Simulation summary

Compound  Symmetry  System  Method  Remark  Width-normalized ballistic conductance [G₀/nm]  Ballistic conductance per unit cross-sectional area [×10¹⁵ S/m²]  Ballistic conductance per unit area relative to bulk  σ/σ_bulk in the constant relaxation time approximation with τ = τ_bulk
RuAl  Pm-3m  free-standing (110) nanofilm (thickness 1.9 nm), 9-atomic-layer slab, ordered H adsorption on the top side at a coverage of 7.9 × 10¹⁴ atoms/cm², conduction along [001] at 300 K  r2SCAN meta-GGA  not checked against measurements; a slightly lower magnetic state may exist  27.5  1.12  0.885  0.703